Computed values

Compound, Space group, System, Theory, Remark, Vertical emission energy for radiative capture of a hole by the defect in charge state -2 [eV]
monoclinic HfO2, P21/c, "interstitial Mo, net spin 1 μB at charge -1 and 0 μB at charge -2", r²SCAN, the host also self-traps holes; such energies were too low in their lab check, 3.61